{"formula": "Y2In3Sn3", "sg": "Pmmm", "xc": "r2SCAN meta-GGA", "Y-site Vzz [×10²¹ V/m²]": -0.49, "Y quadrupolar asymmetry parameter ηQ": 0.36}
{"formula": "Cu2GaHf2InPd2", "sg": "P-4m2, tetragonal", "xc": "r2SCAN meta-GGA", "Im ε_inter at ħω = 0.5 eV": 14, "Im ε_inter at ħω = 0.75 eV": 19, "Im ε_inter at ħω = 1 eV": 26, "Im ε_inter at ħω = 1.25 eV": 30, "Im ε_inter at ħω = 1.5 eV": 26, "Im ε_inter at ħω = 2 eV": 15}
{"formula": "H2S2TeTh2", "sg": "R-3m, rhombohedral", "xc": "r2SCAN+rVV10", "Th 6d electron count per atom (filled states)": 2.4, "Th 5f electron count per atom (filled states)": 0.6, "occupied Th 5f band centre relative to the VBM [eV]": -0.99, "H 1s electron count per atom (filled states)": 1.1, "occupied H 1s band centre relative to the VBM [eV]": -2.55, "Te 5s electron count per atom (filled states)": 1.6}
{"formula": "Sr2NiRh3As4 (strontium nickel rhodium arsenide)", "sg": "P-4m2, tetragonal", "xc": "r2SCAN meta-GGA", "average volume per atom [Å^3/atom]": 18.6}
{"formula": "Sc4NiPd2Ag intermetallic", "sg": "R-3m, rhombohedral", "xc": "r2SCAN meta-GGA", "magnitude of CQ(Pd) [MHz]": 3.86, "maximum palladium nuclear quadrupole resonance (NQR) frequency [MHz]": 1.16, "Ag-site Vzz [×10²¹ V/m²]": -1.56, "Ag quadrupolar asymmetry parameter ηQ": 0.00}
{"formula": "Gd2AuGe", "sg": "Amm2", "xc": "r2SCAN meta-GGA", "mean Bader effective charge QB of Gd [e]": 1.55, "mean Bader effective charge QB of Au [e]": -1.62, "mean Bader effective charge QB of Ge [e]": -1.47}
{"formula": "CaPtInSn", "sg": "C2/m", "xc": "r2SCAN meta-GGA", "elastic constant C11 [GPa]": 122, "elastic constant C12 [GPa]": 46.5, "elastic constant C13 [GPa]": 43.1, "elastic constant C22 [GPa]": 135, "elastic constant C23 [GPa]": 78.4, "elastic constant C33 [GPa]": 106}
{"formula": "Cu2NiSiS4", "sg": "Fmm2", "xc": "HSE06 hybrid DFT", "calculated smallest direct gap [eV]": 1.44}
{"formula": "Y2MgSn9 intermetallic", "sg": "P4/mmm, tetragonal", "xc": "r2SCAN meta-GGA", "formation enthalpy [eV per atom]": -0.24}
{"formula": "CuHPO3·2H2O", "sg": "P21/c", "xc": "r2SCAN+rVV10", "avg. spin mag. moment per Cu (own + induced) [μB]": 1}
{"formula": "SrMgRuGa2 intermetallic", "sg": "P4/mmm, tetragonal", "xc": "r2SCAN meta-GGA", "ρλ figure of merit along the worst transport axis [×10⁻¹⁶ Ω m²]": 35.6}
{"formula": "SrZnF6 (strontium zinc fluoride)", "sg": "P-1, triclinic", "xc": "r2SCAN meta-GGA", "onset of opposite-spin states below the top of the valence band [eV]": 0.23, "conduction band edge splitting ΔEc between spin channels [eV]": 6.18}